Computed values

With r²SCAN+rVV10 with HSE06 band edges, we obtain for the monoclinic XeF4 (100)/hexagonal CdS (10-10) heterointerface a ΔE_v (XeF4 relative to CdS) of -2.45 eV and a ΔE_c (XeF4 relative to CdS) of 0.00291 eV.
Calculations on Fm-3m CaO(100) on R-3m RbLuO2(0001) with r²SCAN+rVV10 with HSE06 band edges yield a ΔE_v (CaO relative to RbLuO2) of -3.03 eV and a ΔE_c (CaO relative to RbLuO2) of -2.89 eV.
With r²SCAN+rVV10 with HSE06 band edges, we obtain for R-3m GeSb2Te4(0001) on R-3 CaSnO3(0001) a ΔE_v (GeSb2Te4 relative to CaSnO3) of 1.95 eV and a ΔE_c (GeSb2Te4 relative to CaSnO3) of -2.63 eV.
With r²SCAN+rVV10 with HSE06 band edges, we obtain for the SiO2 (001) (P4_32_12)/cubic Cu3NbS4 (100) heterointerface a ΔE_v (SiO2 relative to Cu3NbS4) of -2.85 eV and a ΔE_c (SiO2 relative to Cu3NbS4) of 2.16 eV.